[r2SCAN+rVV10 with PBEsol's Born charges and ε∞] SrTiO3 with the perovskite structure, (111) film clamped to the lattice of SrIrO3, space group Cc, pseudocubic axes a ≤ b ≤ c, single domain at 0 K and fixed strain (remark: this method missed its lab check; a very soft mode makes the permittivity uncertain normal to the film; functionals disagree over twofold along one direction; functionals disagree on how polar it is; the cell is polar, so this may be a frozen ferroelectric's response; omits the quantum motion that keeps real SrTiO3 non-polar): lowest principal static k-value = 120, second-largest principal static dielectric constant = 202, static dielectric constant εs (largest principal component) = 414
[r2SCAN-D4/SMD//B3LYP-D4] the aqueous cleavage of the Si-N bond of Si(OSi(OH)3)(OH)2-NHSiH3 (a cluster model of nitride with silica on it) by water (helped by H3PO4), 3 further explicit waters, etchant at 1 mol/L, associative path (remark: this method missed its lab check): free energy of the pre-reaction complex with respect to the isolated reactants at 25 °C = 3.1 kJ/mol, Gibbs free energy of the first transition state (Si-O bond formation) relative to the separated reactants at 25 °C = 30.7 kJ/mol, ΔG(INT) vs. separated reactants (adduct, 25 °C) = 11.0 kJ/mol, free energy of the second transition state (Si–N bond breaking and hydrogen transfer) with respect to the isolated reactants at 25 °C = 24.1 kJ/mol, Gibbs energy ΔG of the post-reactive complex relative to the reactants at infinite separation (25 °C) = -54.4 kJ/mol
[scalar-relativistic LDA] pair of neutral Cu and As atoms in vacuum, ΔE = E_pair − ΣE_atom, lowest electronic state identified (remark: not checked against measurements): interatomic potential energy U(r) at r = 2 Å = -2.889 eV
[DD-r2SCAN] monoclinic ZrO2 in P21/c, Al on Zr's site, net spin 2 μB at charge +1 and 1 μB at charge 0 (remark: the same atoms are lower as another defect; from an extrapolated curve; such values missed their lab check): reorganisation energy λ for q = +1, starting at the q = 0 equilibrium geometry = 1.14 eV, Huang–Rhys factor in charge state +1, starting from the geometry of charge state 0 = 27
[PBE0-D3(BJ) on r2SCAN+rVV10 geometries] densified amorphous SiO2, one triplet O2 molecule (remark: not checked against measurements; the glass is a bond-switching model; the search can miss sites where the gas takes an electron or reacts; in some cells a lower path may be missing): median permeation barrier over 5 cells (highest point on the lowest-barrier path through the glass, relative to the free gas) = 1.76 eV, migration barrier from the lowest-energy site to the highest saddle point on the most favorable path through the glass, median across 5 simulation cells = 1.70 eV
[ωB97M(2) with measured sublimation enthalpies and rev-vdW-DF2's formation energy of the solid] reaction Ta((CH3)3CN)(N(CH3)2)3(g) + 3 AlH3(N(CH3)3)(g) → Al3Ta(s) + (CH3)3CNH2(g) + 3 N(CH3)3(g) + 3 CH3NCH2(g) + 5 H2(g) (remark: the same calculation in ωB97M-V missed its lab check): 298 K reaction enthalpy = 3.47 eV
[DFT (r2SCAN)] a-InGaZnO4 obtained at a quenching rate of 270 K ps⁻¹, O atom (bonded to 2 In and 2 Zn; 3.98 Å from the defect) at interstitial H (charge +1; as a hydroxyl; nearest metals Ga at 2.4 Å, Zn at 2.5 Å, Zn at 2.6 Å, In at 2.9 Å and Zn at 2.9 Å) (remark: not checked against measurements; a learned potential made the glass; includes a lasting rearrangement of the glass; without the cell's charged background, about 0.2 eV higher per unit of positive charge; with the core hole its sign may differ): O 1s binding energy shift without final-state effects, relative to the O average in the defect-free film = 0.17 eV, initial-state contribution to the O 1s binding energy shift, referenced to the same atom with no defect present = 0.13 eV
[detailed balance with unit sticking on optB88-vdW//rev-vdW-DF2] CH3C(CH2)CH3* on N/Ti-terminated TiN(100) (remark: the same calculation in rev-vdW-DF2 missed its lab check on binding energies): log10(k_des/s⁻¹) at 200 °C = 8.9, log10(k_des/s⁻¹) at 300 °C = 10.1, log10(k_des/s⁻¹) at 400 °C = 11.0
[DFT (LDA)] cubic zinc-blende GaN with 25% of the cations substituted by Mg and 25% by Ti, relaxed lattice parameters and positions (zero stress), one Ga24Mg12Ti12N48 SQS, no configurational averaging (remark: not checked against measurements): unit-cell dimension a = 4.526 Å
[RPBE//rev-vdW-DF2] CHC adsorbed on the Ru(10-15) surface (remark: the same calculation in rev-vdW-DF2 missed its lab check): formation energy (reference species: CH4(g), H2(g)) = 2.06 eV
[PBE0-D3(BJ)//ωB97X-D3(BJ)] gaseous Ir(acac), name: (acetylacetonato)iridium (remark: not checked against measurements): vertical ionization energy = 6.80 eV, adiabatic ionization energy = 6.78 eV, vertical EA = 0.37 eV
[ωB97X-D3(BJ)] gaseous GeMe3Br⁺, doublet, cation of: bromotrimethylgermane: largest C–Ge–C bond angle = 124 degrees